Calculated properties

formula & symmetry & functional & result & measured \\
\hline
α-MgPd$_{3}$ & - & r²SCAN & density 9.39 g/cm³; energy above competing phases -9 meV/atom; cohesive energy 3.97 eV/atom; states at Fermi level 0.94 per eV per atom & - \\
TlScTe2 & R-3m & r2SCAN+rVV10 & density 6.70 g/cm³; energy above competing phases -50 meV/atom; cohesive energy 3.95 eV/atom & - \\
Lu$_{3}$MnPd$_{8}$Sn$_{4}$ & Pm$\bar{3}$m & r²SCAN & density 10.99 g/cm³; energy above competing phases 13 meV/atom; cohesive energy 4.67 eV/atom; states at Fermi level 0.41 per eV per atom & - \\
Ta$_{2}$AlC MAX phase & - & r2SCAN+rVV10 & density 11.74 g/cm³; energy above competing phases 8 meV/atom; cohesive energy 7.63 eV/atom; states at Fermi level 0.31 per eV per atom & density 11.82 g/cm³ \\
Lu4ReRu & P4/mmm & r²SCAN & density 11.93 g/cm³; energy above competing phases 141 meV/atom; cohesive energy 5.38 eV/atom; states at Fermi level 0.82 per eV per atom & - \\
triclinic Mg$_{2}$B$_{2}$O$_{5}$ & - & r²SCAN & density 2.92 g/cm³; energy above competing phases -17 meV/atom; cohesive energy 6.18 eV/atom & density 2.92 g/cm³ (triclinic) \\
Ru3IrAs12 & R-3 & r²SCAN & density 7.51 g/cm³; energy above competing phases 84 meV/atom; cohesive energy 4.07 eV/atom; states at Fermi level 0.68 per eV per atom & - \\
Na$_{3}$Au & P6$_{3}$/mcm & r²SCAN & density 3.53 g/cm³; energy above competing phases 78 meV/atom; cohesive energy 1.80 eV/atom; states at Fermi level 0.39 per eV per atom & - \\
RbScBr$_{3}$ & P6$_{3}$/mmc & r2SCAN+rVV10 & density 4.03 g/cm³; energy above competing phases 0 meV/atom; cohesive energy 3.78 eV/atom; states at Fermi level 0.39 per eV per atom & - \\
Ca$_{2}$NiCd & Cmcm & r²SCAN & density 4.28 g/cm³; energy above competing phases 161 meV/atom; cohesive energy 2.56 eV/atom; states at Fermi level 0.67 per eV per atom & - \\
NaBiO2 & C2/c & r2SCAN+D3 & density 7.26 g/cm³; energy above competing phases -34 meV/atom & - \\
rock-salt LuSe & Fm$\bar{3}$m & r²SCAN & density 9.57 g/cm³; energy above competing phases 48 meV/atom; cohesive energy 5.19 eV/atom; states at Fermi level 0.46 per eV per atom & - \\
Sr$_{2}$GeSe$_{4}$ & Ama2 & r²SCAN & density 4.54 g/cm³; energy above competing phases -16 meV/atom; cohesive energy 4.02 eV/atom & density 4.66 g/cm³ (orthorhombic, calculated from lattice parameters) \\
Li4Ba3SrF12 & Im-3m & r²SCAN & density 5.12 g/cm³; energy above competing phases 16 meV/atom; cohesive energy 5.02 eV/atom & - \\
Ba$_{2}$NH & R$\bar{3}$m & r2SCAN+rVV10 & density 5.11 g/cm³; energy above competing phases 19 meV/atom; cohesive energy 3.61 eV/atom & - \\
Ga$_{2}$TeSe$_{2}$ & Cc & r2SCAN+rVV10 & density 5.23 g/cm³; energy above competing phases 24 meV/atom; cohesive energy 3.37 eV/atom & - \\
BaMg$_{4}$Si$_{2}$H$_{2}$ & P4$_{2}$/mnm & r²SCAN & density 2.85 g/cm³; cohesive energy 2.82 eV/atom; states at Fermi level 0.019 per eV per atom & - \\
AlAgK$_{2}$As$_{2}$ & No. 72 & r2SCAN+rVV10 & density 4.07 g/cm³; cohesive energy 3.06 eV/atom & - \\
Li$_{3}$NiF$_{4}$ & I4/mmm & r2SCAN+U & density 3.46 g/cm³; energy above competing phases 260 meV/atom & - \\
SrGa$_{2}$Al$_{2}$ & I4/mmm & r²SCAN & density 4.46 g/cm³; energy above competing phases -33 meV/atom; cohesive energy 3.37 eV/atom; states at Fermi level 0.27 per eV per atom & - \\
SnS$_{2}$ & P6$_{3}$/mmc & r2SCAN+rVV10 & density 3.92 g/cm³; energy above competing phases 26 meV/atom; cohesive energy 3.70 eV/atom & SnS2 (P-3m1): density 4.49 g/cm³, cohesive energy 3.49 eV per atom (heats of formation) \\
TmHg & Pm$\bar{3}$m & r²SCAN & density 12.74 g/cm³; energy above competing phases -84 meV/atom; states at Fermi level 0.57 per eV per atom & - \\
ZrRh & Pnma & r²SCAN & density 8.91 g/cm³; energy above competing phases -81 meV/atom; cohesive energy 6.44 eV/atom; states at Fermi level 0.41 per eV per atom & - \\
CuGaGe$_{2}$P$_{4}$ & I$\bar{4}$2m & r²SCAN & density 4.32 g/cm³; energy above competing phases 3 meV/atom; cohesive energy 3.74 eV/atom & - \\